formula, symmetry, case, theory, remark, result
amorphous SiO2 surface with an F coverage of 4.1 nm⁻², -, "etch step (*O)SiF3 + H(g) → *O• + SiHF3(g) (H• breaking the last Si-O back bond, from the Si side; once the site has reacted with 2 HF), initial first coordination shell of one Si: F at 1.56, 1.57, 1.57 Å and O at 1.60 Å, in-plane cell area 1.45 nm²", transition-state theory on rev-vdW-DF2//r2SCAN+rVV10, "r2SCAN+rVV10 missed its lab check on barriers; one patch of a glass that a learned potential made; one site of one small amorphous model; other bonds change too; semilocal DFT tends to lower or remove radicals' barriers; the products lie above the transition state; the surface is metastable, as it has a lower form", log10 of the rate per empty site in s⁻¹ for gas-phase reactant at 1 Torr crossing the barrier at 25 °C -24.4; log10 of the rate per empty site in s⁻¹ for gas-phase reactant at 1 Torr crossing the barrier at 250 °C -11.7; log10 of the rate per empty site in s⁻¹ for gas-phase reactant at 1 Torr crossing the barrier at 600 °C -5.0
"O-covered W(110) (0.50 ML, threefold sites, 2×1)", -, "Ti atom (in C6H18N3Ti; bonded to 3 N, and to 2 O of the surface) of the adsorbed product of the step Ti(NMe2)4 → Ti(NMe2)3* + NMe2*, adsorbate coverage of 0.88 per nm²", r2SCAN+rVV10, the product may have lower forms, Ti-N bond length (min) 1.92 Å; maximum bond distance r_max(Ti–N) 2.09 Å; minimum Ti–O bond distance to the substrate 1.98 Å; Ti-O bond length to surface (max) 2.11 Å; height relative to the topmost heavy atom of the surface before adsorption 1.6 Å
ZrSiO4, I41/amd, "P on Si's site next to Y on Zr's site, in its lowest form at each charge", HSE06, the supercell may bias an open shell's anisotropy; not checked against measurements, "ε(+1/0) − E_VBM at ΔV/V = -1.5% (hydrostatic) 0.033 eV; ε(+1/0) − E_VBM at ΔV/V = +1.5% (hydrostatic) 0.075 eV; Fermi level above EV at which the stable charge state changes between +1 and 0, with -2% biaxial strain in the (001) plane 0.024 eV; Fermi level above EV at which the stable charge state changes between +1 and 0, with +2% biaxial strain in the (001) plane 0.121 eV; (+1/0) charge transition level above the VBM at -1% strain under uniaxial stress along [100], most favorable defect orientation 0.048 eV; (+1/0) charge transition level above the VBM at +1% strain under uniaxial stress along [100], most favorable defect orientation 0.087 eV"
"Ru(0001) + 1/4 ML O (hcp hollows, 2×2)", -, "band of the symmetric C-H stretch of CH3 bonded to N (6 modes per cell) at the reacting site after the step Ti(NMe2)4 → Ti(NMe2)3* + NMe2*, cell area 1.0 nm²", rev-vdW-DF2, not checked against measurements; the product may have lower forms, surface-normal component of the infrared intensity per cell 93 km/mol
wurtzite AlN, "P6_3mc, no. 186", "aluminum-site tungsten, spin magnetic moments of 3 and 4 μB in charge states 0 and -1, respectively", r2SCAN, "the spin is unsure; such barriers missed their lab check, and real ones can be far lower", "classical electron-capture energy barrier from the crossing of the configuration-coordinate curves, initial charge 0 0.02 eV; Marcus barrier for conduction-band electron capture by the 0 charge state 0.00 eV"
transition state for N diffusion into Mo(100), -, "N at 1.3 at./nm², between its strongest binding sites 0 to 2.15 Å and 2.15 to 4.3 Å under the surface", rev-vdW-DF2, -, largest shift in a host atom's position 0.36 Å; elastic energy of the host crystal 1.22 eV
HfZrO4, Pc, "Sr on Hf's site next to Ti on Hf's site, polar orthorhombic phase, Hf and Zr in alternate (001) planes, charge -1, spin 1/2, about C1 symmetry, nucleus: Hf with 7 O at 2.03 to 2.27 Å, 2.08 Å from the atom with the most spin", HSE06, this charge is never the stable one; the isotropic part lacks core polarization, smallest-magnitude principal value of the ¹⁷⁷Hf hyperfine tensor -24.0 MHz; principal component of A(¹⁷⁷Hf) with the second-largest magnitude -25.5 MHz; ¹⁷⁷Hf A-tensor eigenvalue of largest magnitude -26.9 MHz
gaseous Ge(OH)(iPr-amd), -, "name: (N,N'-diisopropylacetamidinato)(hydroxo)germanium", B2GP-PLYP-D3(BJ)//ωB97X-D3(BJ), not checked against measurements; the ion is at best metastable, VDE (rearranged anion) 0.99 eV
a Si vacancy with added 3 H near the interface of nitrided SiO2 on 4H-SiC(11-20), -, 2.2 Å into the 4H-SiC from interface 1, r2SCAN, one site in one model; the defect moves or rebonds away from this site; not checked against measurements, binding energy (positive if bound) relative to 3 free H atoms (Fermi level at the VBM of 4H-SiC) 9.97 eV
intermediate in the aqueous cleavage of the Si-Si bond of SiF3-SiH2F (a cluster model of silicon) by HF, -, "3 further explicit waters, etchant at 1 mol/L, associative path; at this point: adduct", ωB97M-V/SMD//B3LYP-D4, -, WBI of the Si–Si bond to the leaving group 0.83; charge of the central Si in Knizia's intrinsic atomic orbital scheme 1.64 e; partial charge on the leaving silicon from intrinsic atomic orbital analysis 0.76 e; Wiberg bond order of the new Si–O bond 0.34
C on Si's site near the interface of pseudomorphic Si0.75Ge0.25 on Si(001), -, "2.0 Å deep on the Si side of interface 1, 4 Si bonds at the site", r2SCAN, one site in one model; shallow levels aren't counted, stable charge state across the Si0.75Ge0.25 band gap 0.00 e
"Ge–H cleavage of GeH2(GeH3)-H by NH2O⁻ (germanium cluster model, aqueous)", -, "with 3 extra explicit water molecules and 1 M etchant, via an associative route", ωB97M-V/SMD//B3LYP-D4, this method missed its lab check; ωB97M-V's barriers for Ge and SiGe are far above those from measured etch rates, Gibbs free energy of activation ΔG‡ at 25 °C for the greatest climb from the reactants or any previously reached minimum 119.9 kJ/mol; log10 of the Eyring rate constant per bond (s⁻¹) at 25 °C and 1 M etchant -8.2; Eyring log(k2/M⁻¹ s⁻¹) per bond at 25 °C and infinite dilution -8.2
the gas-phase ion-pair formation e⁻ + Nb(tBu)F4 → NbF4⁻ + tBu⁺ + e⁻, -, -, ωB97M-V//ωB97X-D3(BJ), not checked against measurements; far from the other functionals, thermodynamic threshold energy at 0 K 6.92 eV
F-terminated m-ZrO2(-111) (18.0 F nm⁻²), -, "ligand transfer F* + AlCl(CH3)2 → Cl* + AlF(CH3)2, which hands Cl to a top Zr atom (originally bonded to 5 F and 3 O; already with 1 Cl in place of as many F), 1.33 nm² surface cell", ωB97M-V//r2SCAN+rVV10, "not checked against measurements; the starting surface has a lower form; the surface is metastable, as it has a lower form", E_ads before reaction (negative = bound) -1.50 eV; energy of the adsorbed product state with respect to the separated reactants -0.96 eV
reaction Al(C2H5)Cl2* → Al(C2H5)Cl* + Cl* on D023-ZrAl3(110), -, -, non-spin-polarized r2SCAN+rVV10//rev-vdW-DF2 in VASP, the same calculation in rev-vdW-DF2 missed its lab check; these minima needn't be the lowest, forward activation energy from the local minimum immediately preceding the transition state 0.156 eV; activation energy for the back reaction from the local minimum just after the saddle point 0.141 eV
4H-SiC, -, "silicon-site germanium paired with silicon-site germanium, 4H polytype, charge 0, on the Si site with 4 C at 1.89 to 1.90 Å, atom: Ge with 4 C at 1.95 to 1.97 Å, part of the defect", r2SCAN ΔSCF, such values missed their lab check, "Ge 2p core-level shift with respect to Ge_Si in the 0 charge state -0.03 eV; initial-state component of the Ge 2p XPS chemical shift, referenced to germanium substituting for silicon in the 0 charge state -0.04 eV; Ge 2p XPS shift due to final-state effects (referenced to germanium substituting for silicon in the 0 charge state) 0.01 eV"
acid dissociation [Cr(C6H6O7)(H2O)4]⁺(aq) ⇌ [Cr(C6H5O7)(H2O)3](aq) + H2O + H⁺(aq), -, "ligand, in any protonation state: citrate", ωB97M-V/SMD//B3LYP-D4 with 12 explicit outer waters, this method missed its lab check; the method's mean absolute error on like measurements is 1.6 log units, acid dissociation exponent at 25 °C 0.4; standard Gibbs free energy change for the reaction at 25 °C 2.5 kJ/mol
an intermediate of the gas-phase ligand exchange Pt(CH2CHCH2)2 + Si2H6 → PtH(CH2CHCH2) + CH2CHCH2SiH2SiH3, -, "singlet, whose only reacting bonds are the old Pt-C and the new Pt-H", PBE0-D3(BJ)//ωB97X-D3(BJ), not checked against measurements, 298 K enthalpy referenced to the isolated reactants -25.6 kJ/mol
SiH3Cl adsorbed at Ni/Si-terminated NiSi(111) with 1.9 nm⁻² of pre-adsorbed Me-amd, -, "1.54 nm² cell, Me-amd: N,N'-dimethylacetamidinate", RPBE//rev-vdW-DF2, the same calculation in rev-vdW-DF2 missed its lab check on clean surfaces; an adsorbed state may be short-lived; the search may have missed a lower arrangement of the layer; the clean surface's cell may differ in width, adsorption energy relative to that on the clean surface (positive = destabilized) -0.21 eV
"thermal ALD of MoSi2 on Si-terminated hexagonal MoSi2(10-11) from Mo(N(CH3)2)4, then Si2Cl6, then H2", -, "doses: 10 Pa for 2 s then 100 Pa for 10 s then 100 Pa for 10 s, with 5 s purges", a mean-field microkinetic model on rev-vdW-DF2 (worse than guessing on published processes), "this model missed its lab check; growth from the precursor alone may be false; the model has no sink for the precursor's carbon, so any that stays limits growth; saturation is unsure, as dense layers rebuild the surface; unlimited, CVD-like growth from an endless supply of gas, off the film's composition, with solid C favoured; the precursor alone deposits more if its residues can form a compound", net Mo gain per ALD cycle at a substrate temperature of 400 °C 4500 atoms/nm²; net Si gain per ALD cycle at a substrate temperature of 400 °C 0.61 atoms/nm²
c-Si, -, "substitutional potassium atom, uncharged, unpaired electrons: 1, K shifted off its ideal site, 1E20 defects per cm³, temperature 300 K, relaxation-time approx.", r2SCAN + T-matrix and Boltzmann transport, "this method missed its lab check; leaves out scattering by the defect's spin or reorientation; rough, as an atom is too loosely held to be harmonic", phonon frequency at 50% cumulative lattice thermal conductivity 1.0 THz; phonon mean-free-path threshold below which 50% of heat conduction occurs 1800 nm
α-Al2O3, -, "oxygen-site fluorine paired with aluminum-site yttrium, charge 0, spin 1/2, about C1 symmetry, nucleus: O with 4 Al at 1.85 to 1.96 Å, 3.53 Å from the atom with the most spin", HSE06, this charge is never the stable one, smallest-magnitude principal value of the ¹⁷O hyperfine tensor -60.8 MHz; intermediate-magnitude principal value of the ¹⁷O hyperfine tensor -60.9 MHz; oxygen-17 hyperfine interaction tensor eigenvalue farthest from zero -73.7 MHz; core contribution to the ¹⁷O Fermi contact term 2.16 MHz
cyclo[CCCH2CH2CHCHCH2CH2]_ad + O_ad → cyclo[CCCH2CH2CCHCH2CH2]_ad + OH_ad on the (100) surface of Ir, -, -, optB88-vdW//rev-vdW-DF2, the same calculation in rev-vdW-DF2 missed its lab check, activation energy Ea (reference: reactants adsorbed separately) 1.07 eV
perovskite SrTiO3/BaZrO3 (111) superlattice, -, "1 cation planes alternating with 1, at zero stress, P1 space group, pseudo-cubic axes ordered a ≤ b ≤ c", LDA, not checked against measurements; its symmetry isn't settled; omits the quantum motion that keeps real SrTiO3 non-polar, mean polar off-centring of titanium along the a axis 0.000 Å; site-averaged Ti polar displacement δb 0.002 Å; mean polar displacement Δ_Ti along c 0.000 Å; ionic dipole moment per unit volume from formal charges 0.3 μC/cm2
Ta4N5, "I4/m, no. 87", "oxygen interstitial, O absorbed from O2 gas into its preferred site, coordinated to 3 Ta and 4 N", PBEsol on rescaled r2SCAN geometries, not checked against measurements, energy of solution ΔE_sol (ZPE not included) 1.08 eV; zero-point-corrected dissolution energy (zero-point term from r²SCAN) 1.15 eV
HfN, "Fm-3m, no. 225", Zr_Hf at the (111) CTB with a cation twin plane, PBEsol on r2SCAN geometries, not checked against measurements; the reference site may not be converged, "E_seg at the site nearest the fault plane, negative for binding -0.039 eV"
V segregant at the O-terminated Mo(110)/SiO2(0001) coincidence interface (SiO2 as α-quartz), -, "most open Mo site substituted (one solute per 1.19 nm²), 17:6 commensurate cells, misorientation 4.7°, SiO2 strains -0.9% and -4.3%", r2SCAN, "not checked against measurements; an idealized interface, with no sites tried inside the SiO2; the partner has distorted", energy of the segregated solute minus that of the solute on a substitutional site in bulk Mo 0.21 eV
aqueous equilibrium [Pt(SO4)(H2O)3] + SO4²⁻ ⇌ [Pt(SO4)2(H2O)2]²⁻ + H2O, -, "ligand, in any protonation state: sulfate", DLPNO-CCSD(T)/CBS//B3LYP-D4 plus ωB97M-V/SMD solvation with no outer waters, the same calculation in ωB97M-V/SMD missed its lab check; the method's mean absolute error on like measurements is 9.5 log units, log10 K_assoc at T = 25 °C 11.3
"C-substituted GaAlAs2 (P-4m2, 3.12% of As atoms replaced, dopant density 6.8×10²⁰ cm⁻³)", -, "chemically ordered alloy, periodic neutral impurities, r2SCAN lattice of the undoped host, spin-orbit coupling neglected", r2SCAN, not checked against measurements, "Γ-valley offset from the conduction band edge in the undoped material 0.074 eV; doping-induced shift of the Γ valley relative to the conduction band edge -0.078 eV; energy of the conduction-band valley on the Γ→M line at 0.94 of its length relative to the CB minimum, undoped host 0.304 eV; change on doping in the energy of the conduction valley at 0.94 of the way from Γ to M relative to the band edge 0.029 eV"
Zn2SnO4 (P4122) with Mo on 3.12% of the Zn sites (7.7×10²⁰ cm⁻³), -, "periodic array of neutral dopants, site beside 6 O, at the undoped r2SCAN lattice, no spin-orbit coupling", LAK on r2SCAN geometries, not checked against measurements, height of the Fermi level above the conduction band bottom 0.928 eV
interstitial H near the interface of amorphous HfO2 on amorphous Al2O3, -, "1.9 Å into the amorphous Al2O3 from interface 1, bonded to 1 O at charge +1, bonded to 2 Al at charge -1", HSE06, "one site in one model; the H stays a proton, with its electrons on the stack's own atoms", "total spin magnetization in charge state 0 1 μB; nearest-neighbor distance of the H atom, to O, charge state 0 1.016 Å; IAO atomic charge of H for the defect in charge state 0 0.28 e; largest local magnetic moment by Hirshfeld analysis, on Al, charge state 0 0.30 μB"
polar orthorhombic HfO2, "Pca2_1, no. 29", "hafnium-site silicon paired with hafnium-site silicon, charge -1, spin 1/2, about C1 symmetry, nucleus: Si with 6 O at 1.79 to 1.87 Å, part of the defect, 3.12 Å from the atom with the most spin", HSE06, this charge is never the stable one; the electron may be partly the host's own; the isotropic part lacks core polarization, ²⁹Si A-tensor principal component of least magnitude -35.8 MHz; ²⁹Si hyperfine parameter A2 (principal values ordered by magnitude) -36.0 MHz; largest-magnitude principal component of A(²⁹Si) -41.6 MHz